Simulation summary

According to r2SCAN+D3(BJ), sodium triniobate (NaNb3O8) (space group No. 15) has an E_f of -2.9 eV per atom.
According to r2SCAN, HgZn3SeTe3 (space group No. 25) has an E_f of -0.5 eV per atom.
At the r2SCAN+SOC level, SrCa3Ru4P4 (space group I4mm) (remark: doubtful: it includes the strain energy of another functional's geometry) shows an E_f of -0.9 eV per atom.
According to MACE-MPA-0 (machine-learned potential), SrTa2Si2C (space group No. 123) has an E_f of -0.4 eV per atom.
According to PBEsol, YRu2GeAs (space group No. 107) has an E_f of -0.7 eV per atom.
At the PBEsol level, HgGa2Se2Te2 (space group No. 5) shows an E_f of -0.4 eV per atom.
According to r2SCAN+SOC, GaAl2N3 (space group No. 44) has an E_f of -1.3 eV per atom.
At the r2SCAN+D3(BJ) level, LiCd2InSe2S2 (space group Fmm2) (remark: doubtful: it includes the strain energy of another functional's geometry) shows an E_f of -1.0 eV per atom.
According to PBEsol+D3, post-perovskite calcium tin oxide has an E_f of -2.4 eV per atom.
According to r2SCAN+rVV10, MnHgSeTe (space group No. 156) (remark: not the ground state; doubtful: it includes the strain energy of another functional's geometry) has an E_f of -0.4 eV per atom.
According to r2SCAN, SrCaCdGa (space group No. 216) has an E_f of -0.4 eV per atom.
At the r2SCAN level, BaCdH2O2At2 (space group No. 8) shows an E_f of -1.5 eV per atom.
At the PBEsol level, YGaN2 (space group No. 122) shows an E_f of -1.0 eV per atom.
At the PBEsol level, Ti3AlN2 MAX phase shows an E_f of -1.5 eV per atom.
According to MS-PBEl, In3AuP4 (space group I-42m) (remark: doubtful: it includes the strain energy of another functional's geometry) has an E_f of 0.0 eV per atom.
According to HSE06, La2RhPd (space group No. 123) (remark: doubtful: it includes the strain energy of another functional's geometry) has an E_f of -0.8 eV per atom.
At the HSE06 level, Ni3CuPt2 (space group No. 12) shows an E_f of -0.2 eV per atom.
According to rMS-RPBEl, Mg4AlSn (space group No. 123) has an E_f of 0.0 eV per atom.
At the HSE06 level, V6PtAl (space group No. 200) shows an E_f of -0.4 eV per atom.
According to r2SCAN, Hf2SiGe (space group No. 31) has an E_f of -0.8 eV per atom.
According to BLYP, RbMgBi (space group No. 129) has an E_f of -0.6 eV per atom.
At the HSE06+D3(BJ) level, ZrTiSe5S (space group No. 6) shows an E_f of -1.2 eV per atom.
At the PET-OMAD-S (machine-learned potential) level, SnSi3Ge3C (space group No. 8) shows an E_f of 0.3 eV per atom.
According to PBEsol, NaLuBi2O6 (space group No. 146) has an E_f of -1.8 eV per atom.
At the MS-PBEl level, TaGaF6 (space group No. 225) shows an E_f of -2.7 eV per atom.
At the PET-OMat-S (machine-learned potential) level, RuPtNiSi3 (space group R3m) shows an E_f of -0.3 eV per atom.
At the BLYP level, CaLaIrCu (space group No. 38) shows an E_f of -0.6 eV per atom.
At the SCAN+rVV10 level, KH2I (space group No. 11) shows an E_f of -0.9 eV per atom.
According to N12, BiRhF6 (space group No. 148) (remark: doubtful: it includes the strain energy of another functional's geometry) has an E_f of -2.1 eV per atom.
At the AM05 level, Sc2RuZn2 (space group I4/mmm) (remark: doubtful: it includes the strain energy of another functional's geometry) shows an E_f of -0.4 eV per atom.
According to MACE-MPA-0 (machine-learned potential), CrPd2Zn (space group No. 69) has an E_f of -0.2 eV per atom.
At the vdW-DF-cx level, NaLi2As (space group No. 225) shows an E_f of -0.6 eV per atom.